a-InGaZnO4 at a low density of 5.24 g/cm³, Ga atom (neighbours O at 1.92, 1.93, 2.03 and 2.15 Å; H at 1.59 Å; nearest metal Zn at 2.95 Å; 1.59 Å from the defect) at an O vacancy holding two H (charge 0; as two H on metals; the missing O was bonded to 2 Ga and 1 Zn; nearest metals Ga at 1.9 Å, Zn at 2.1 Å, Ga at 2.2 Å, In at 3.4 Å and Ga at 3.7 Å) by r2SCAN (remark: not checked against measurements; a learned potential made the glass; with the core hole its sign may differ) -> initial-state Ga 1s core-level shift (CLS) from the mean Ga binding energy in the defect-free film 0.57 eV, initial-state Ga 1s core-level binding energy shift relative to the same atom in the defect-free structure 0.11 eV